Simulation summary

| Formula | Case | Functional | Remark | Segregation energy from its most stable site in bulk W (negative if bound) (most stable site) [eV] |
|---|---|---|---|---|
| S at the Σ3 (111)[1-10] symmetric tilt grain boundary in bcc W | 1.44 at/nm² of solute | DFT (r2SCAN) | this method missed its lab check | -3.17 |